Simulation summary

At the r²SCAN level, BaSrC$_{4}$ (C2) shows a magnetic moment of 0.0 Bohr magnetons per atom.
According to HSE06+D3, bromine chloride (Cmcm) has a magnetic moment of 0.0 Bohr magnetons per atom.
According to r2SCAN+rVV10, rubidium indium diselenide (I-42d) has a magnetic moment of 0.0 Bohr magnetons per atom.
According to r²SCAN, Li$_{5}$Sr$_{4}$Ta$_{7}$O$_{24}$ (R3) has a magnetic moment of 0.0 Bohr magnetons per atom.